Simulation summary

Task: estimate the hybrid DFT (HSE06) result for monoclinic Mg2CrV6O12 in Cc, no. 9.
Answer: density 4.41 g/cm³ and energy above competing phases 36 meV/atom